First-principles data

Si3N4 (amorphous, 4.3 NH2 + 4.3 NH per nm²), surface N atom (bonded to 2 H and Si, and to Ga of the adsorbate; 0.9 Å below the adsorbate-free surface's top heavy atom) beside intact adsorbed GaMe3, at a coverage of 0.86/nm² | r²SCAN on r²SCAN+rVV10 geometries (remark: one small patch, and a learned potential made the glass; the surface is metastable, as it has a lower form) | ground-state partial charge on N from Bader analysis: -1.57 e | N Bader charge (core-hole state, incl. hole charge): -1.45 e
methylated a-SiO2 slab modeling SiOCH, bearing 2.8 Si-CH3 groups and 1.4 OH groups per nm², reaction O-H* + Ru(EtCp)(dmpd) → O-Ru(dmpd)* + EtCpH (Ru(EtCp)(dmpd) = (2,4-dimethylpentadienyl)(ethylcyclopentadienyl)ruthenium), simulation cell cross-section 1.45 nm² | optB88-vdW//r²SCAN+rVV10 (remark: not checked against measurements; one patch of a glass that a learned potential made; the slab may have a lower form) | E(adsorbed products) − E(separated reactants): -0.17 eV | ΔE_rxn (separated reactants → separated products): 1.59 eV | E_des of the gaseous product: 1.76 eV
adsorbed XeF2 on bare Mo(110), coverage 0.89 per nm², reacted: split into Xe (on Mo) and 2 × F (on Mo), 2 Xe-F bonds opened | r²SCAN+rVV10 | Bader net charge of the original adsorbate: -1.49 e | work function change upon adsorption: -0.42 eV
amorphous InGaZnO4 (cooled at 270 K/ps), O atom (bonded to 1 In, 1 Ga and 2 Zn at 1.90 to 2.18 Å), defect-free, quenched sample 4 | r²SCAN with semicore states (remark: such values missed their lab check; a learned potential made the glass) | ¹⁷O C_Q: -3.42 MHz
gas-phase reaction cyclo[CH(SiI3)CHCHCHCH] → cyclo[C(SiI2)CHCHCHCH] + HI | transition-state theory on ωB97M(2)//PBE0-D3(BJ) with Lindemann falloff (remark: the same calculation in ωB97M-V missed its lab check on main-group rates) | log10(k/s⁻¹) at 300 °C and 100 Pa N2: -11.9
adsorbed WCl5 on bare Ru(0001), intact molecule, surface coverage 0.99 nm^-2 | vdW-DF2 (remark: the same calculation in r2SCAN+rVV10 missed its lab check; at best metastable, as a reacted form is lower in r2SCAN+rVV10) | E_ads (negative for stable adsorption): -3.16 eV
dissociative electron ionisation of an isolated WHCl molecule into WH⁺, atomic chlorine and 2 outgoing electrons | CCSD(T)//ωB97X-D3(BJ) (remark: not checked against measurements) | thermodynamic threshold energy at 0 K: 12.28 eV
parallel bilayer of ZrS2 on H-MoTe2 midway between AbA BcA and AbA CaB stacking, stacking order: bottom → top, anions: uppercase, in-plane lattices: strained to match | HSE06-D3(BJ) on r²SCAN+rVV10 geometries (remark: not checked against measurements) | electrostatic potential jump from the vacuum below to the vacuum above: -82.3 mV